Calculated properties

| formula | space group | system | functional | remark | ⁶⁹Ga isotropic hyperfine coupling [MHz] | axial hyperfine coupling constant b of ⁶⁹Ga (with A∥ = a + 2b) [MHz] |
|---|---|---|---|---|---|---|
| wurtzite gallium(III) nitride | P6₃mc | scandium–boron complex (Sc(Ga)–B(Ga)), charge +1, spin 1/2, about Cs symmetry, nucleus: Ga with 4 N at 1.92 to 2.03 Å, 5.22 Å from the atom with the most spin, mean of 2 alike | PBEsol on HSE06 geometries | the isotropic part lacks core polarization | -11.7 | 0.98 |